* gas-phase dissociative electron attachment e⁻ + Si(OH)2(OEt)2 → Si(OH)(OEt)2 + OH⁻: ωB97M-V//ωB97X-D3(BJ) (remark: not checked against measurements) 0 K thermochemical threshold energy 4.24 eV
* gaseous Ti(OEt)⁺, triplet, cation of: ethoxotitanium: ωB97X-D3(BJ) R_Ti–O 1.716 Å
* gaseous AlF3(NCMe), name: (acetonitrile)trifluoroaluminium: r2SCAN-D4//ωB97X-D3(BJ) (remark: not checked against measurements) vertical ionisation energy (VIE) 11.88 eV, IP_ad 11.57 eV, adiabatic electron affinity EA_ad 1.10 eV, vertical detachment energy of the anion 2.69 eV
* corundum (Al2O3), Sn substituting for Al, charge 0, spin 1/2, about C3 symmetry, nucleus: Al with 6 O at 1.85 to 1.97 Å, 3.67 Å from the atom with the most spin, mean of 3 alike: PBEsol on HSE06 geometries (remark: this charge is never the stable one) ²⁷Al nuclear quadrupole coupling constant (NQCC) 2.17 MHz, Voronoi spin population of the atom 0.001 electrons
* amorphous InZnO_x (In/Zn = 1/3), O atom (neighbours Zn at 2.04 Å (which has 4 O), Zn at 2.04 Å (5 O), In at 2.11 Å (6 O), In at 2.21 Å (6 O)), defect-free, quenched sample 2, 1 eV broadening, energy scale calibrated to ZnO's measured peak: r2SCAN with a full core hole (remark: such values missed their lab check; a learned potential made the glass) O K-edge onset energy (σ = 0.25 Mb) 531.77 eV, center of gravity of the O K-edge absorption from 528 to 548 eV 538.18 eV, O K-edge XANES peak energy (peak 1 of 2) 533.9 eV, hν at the 2nd of 2 O K-edge absorption maxima 538.5 eV
* InGaZnO4 (P2/m), interstitial F atom next to an interstitial F atom, Ga and Zn ordered in rows, charge -1, spin 1/2, about Cs symmetry: r2SCAN on HSE06 geometries (remark: this charge is never the stable one) summed spin population Σρ(F) 0.01 electrons, summed spin population Σρ(Ga) -0.02 electrons, summed spin population Σρ(In) 0.00 electrons, summed spin population Σρ(O) 0.98 electrons, summed spin population Σρ(Zn) 0.03 electrons
* gas-phase reaction WCp2H2 + HF → WCp2HF + H2: r2SCAN-D4//PBE0-D3(BJ) (remark: not checked against measurements; the barrier from the reactants' complex may be much higher) one-step activation enthalpy at 298 K relative to the separated reactants 149.6 kJ mol⁻¹
* hydroxylated ZrO2(-111) in the monoclinic phase, with 4.5 bridging OH/nm², reaction butanal → butanal* (bound by its C and its O), 1.33 nm² cell: optB88-vdW//r2SCAN+rVV10 (remark: not checked against measurements) reaction energy to the adsorbed products, relative to the separated reactants -1.11 eV
* CH3CH(CH3)NCH2(ads) → CH3CH(CH3)NCH(ads) + H(ads) on the Ni(111) surface: harmonic transition-state theory on rev-vdW-DF2 (remark: this method missed its lab check on barriers) base-10 logarithm of the forward reaction rate constant in s⁻¹ at 200 °C 11.8, base-10 logarithm of the forward reaction rate constant in s⁻¹ at 300 °C 12.0, base-10 logarithm of the forward reaction rate constant in s⁻¹ at 400 °C 12.2, 300 °C reverse rate constant per site at unit coverages, log10(k/s⁻¹) 7.0, log10 γ at 300 °C, γ = reaction probability per gas-surface collision 0.0
* amorphous MoO3 slab with a surface OH density of 4.1 per nm², modeling the native oxide on molybdenum, reaction Ru(EtCp)(NC4H4) → RuC11H13N(H)* (in which the surface's O-H bond parts, with what it took from the surface in brackets; Ru(EtCp)(NC4H4) = (ethylcyclopentadienyl)(pyrrolyl)ruthenium), 1.46 nm² cell, gas at 10 Pa: transition-state theory on HSE06-D3(BJ)//r2SCAN+rVV10 (remark: r2SCAN+rVV10 missed its lab check on sticking probabilities; a higher saddle may lie on the way; its electronic state is in doubt; no saddle was found; one patch of a glass that a learned potential made) log10 of the one-way (forward) rate per site in s⁻¹ at 250 °C, with no reverse reaction 4.2
* hydrogenated amorphous silicon nitride (SiN:H) with 20% H (modelled as Si44N62H26), one He atom, at one cell's bottleneck, in a ring of 8 Si and 8 N atoms, centred 1.79 Å from the nearest atom of the undisturbed glass, closest contact He to H 1.99 Å: r2SCAN+rVV10 (remark: not checked against measurements; the glass is a bond-switching model) activation energy for permeation, from the gas phase to the top of the easiest path through the glass 0.69 eV, migration energy E_m (deepest site to the peak of the lowest-barrier path across the glass) 0.63 eV, ZPVE contribution to the permeation energy barrier 0.06 eV
* monoclinic HfO2 (P21/c) alloyed with Sc and Ta at 12.5% and 12.5% of the metal sites, respectively, stress-free, one quasi-random Hf24Sc4Ta4O64 cell: r2SCAN+rVV10 Z*(Sc), mean 3.95 e, Z*(Hf), mean 5.17 e, Z*(Ta), mean 6.19 e, Z*(O), mean -2.57 e
* neutral He atom interacting with a neutral Ge atom in vacuum, lowest electronic state found, head-on collision, by centre-of-mass energy: scalar-relativistic CCSD(T) (remark: not checked against measurements) apsis of the collision at 1 eV 1.639 Å, apsis of the collision at 3 eV 1.339 Å, apsis of the collision at 10 eV 1.053 Å, apsis of the collision at 30 eV 0.820 Å, apsis of the collision at 100 eV 0.580 Å, apsis of the collision at 300 eV 0.3809 Å
* SrTiO3-based perovskite alloy with 1 La on the Sr sublattice and 1 Al on the Ti sublattice per 4 formula units, lowest arrangement found, (001) film at -2% biaxial strain, space group P2: GGA-PBEsol (remark: not checked against measurements; for one orientation of the dopants) E(strained) − E(stress-free) 31.7 meV per formula unit, mean in-plane stress (positive for tension) -5.6 GPa
* gaseous SiI3OC(CH3)(CHC(CH3)(O)): PBE0-D3(BJ) permanent electric dipole moment 8.38 D, HOMO energy level -6.39 eV, computed HOMO/LUMO gap, ΔE(H-L) 3.56 eV, zero-point energy 307.4 kJ mol⁻¹, standard-state entropy at 298 K 533 J/(mol K)
* D8m W5Si3: GGA-PBEsol lattice parameter a 9.5968 Å, c-axis lattice parameter 4.9295 Å [expt.: a = 9.605, c = 4.964 Å (W5Si3 type)]
* aqueous conversion of [Cr(C2H7NO)(H2O)5]³⁺ (octahedral, quartet, ligand bound by 1 alcohol O, protonated at amine N) to [Cr(C2H8NO)(OH)(H2O)4]³⁺ (octahedral, quartet, ligand bound by 1 alcohol OH, protonated at amine N and coordinated alcohol O), balanced by liquid water; ligand, in any protonation state: ethanolamine: ωB97M-V/SMD//B3LYP-D4 with no outer waters (remark: not checked against measurements) ΔG° at 25 °C 2.2 kJ mol⁻¹
* aqueous [Ni(H3SiO4)(H2O)5]⁺ ion, octahedral, triplet, ligand bound by 1 O, protonated at O ×3; ligand, in any protonation state: silicate: ωB97M-V/SMD//B3LYP-D4 with no outer waters highest occupied molecular orbital (HOMO) energy -10.154 eV, lowest unoccupied molecular orbital (LUMO) energy (state may be diffuse) 0.404 eV, solvation energy from a continuum solvent model -352.5 kJ mol⁻¹, dipole moment relative to the centre of mass 12.05 D
* β-ZrF4(-111) slab, reaction Zr* + F* + HI(g) → ZrI* + HF(g) at a top Zr atom (originally bonded to 6 F), 1.80 nm² cell: r2SCAN+rVV10 (remark: not checked against measurements) reaction energy of ligand uptake 0.40 eV
* SiH3F adsorbate on (021)-oriented C49 TiSi2 terminated by its Si plane (lattice constants a < c < b): r2SCAN+rVV10//rev-vdW-DF2 (remark: the same calculation in rev-vdW-DF2 missed its lab check on binding energies) harmonic free energy of adsorption at 10 Pa and 200 °C 0.76 eV, harmonic free energy of adsorption at 10 Pa and 300 °C 0.99 eV, harmonic free energy of adsorption at 10 Pa and 400 °C 1.21 eV
* loss of one H atom from adsorbed HCOOH to the Ru(0001) surface, leaving COOH* and H*, at a CO precoverage of 9.8 per nm², 1.02 nm² cell: harmonic transition-state theory on rev-vdW-DF2 (remark: this method missed its lab check on clean surfaces' barriers) base-10 logarithm of the forward reaction rate constant in s⁻¹ at 200 °C 2.2, base-10 logarithm of the forward reaction rate constant in s⁻¹ at 300 °C 4.0, base-10 logarithm of the forward reaction rate constant in s⁻¹ at 400 °C 5.2, 300 °C reverse rate constant per site at unit coverages, log10(k/s⁻¹) 3.1
* B at the coincidence interface of Ir(111) with Si-terminated 3C-SiC(111), one solute atom per 0.77 nm², matched at 4:3 surface cells, rotated by 30°, SiC strained by 1.9% and 1.9%: r²SCAN (remark: not checked against measurements; an idealized interface, with no sites tried inside the SiC; the conductor would break within itself first; includes a transfer of charge that parted faces wouldn't have) fracture-surface segregation energy of an interstitial solute relative to bulk Ir, solute on the SiC side (negative if bound) -1.36 eV
* diamond cubic Si (Fd-3m), N on Si's site, net spin 1 μB at charge 0 and 0 μB at charge -1: HISS generalized coordinate change ΔQ, charge states 0/-1 1.89 amu^½ Å, largest atomic displacement between the 0 and -1 charge states 0.26 Å
* AlN, layered hexagonal, buckling suppressed by constraint, Ge dopant on 12.5% and compensating V_cation on 4.17% of cation sites, stress-free, one quasi-random Al40Ge6N48 cell: HSE06 on r2SCAN+rVV10 geometries (remark: not checked against measurements) total energy difference with respect to the wurtzite phase 225.2 meV per formula unit